According to r2SCAN meta-GGA, bcc Mo asymmetric Σ75 (3 -4 0)/(2 -11 10) GB, 52.2° misorientation, with interstitial C (site at rank 2 of 140 in descending stability according to a machine-learned interatomic potential, solute atoms per area 0.67 nm⁻²) has a shortest C–Mo interatomic distance of 2.13 Å, a Bader charge on the carbon solute of -1.47 e and a V_Vor of solute C of 11.2 Å3.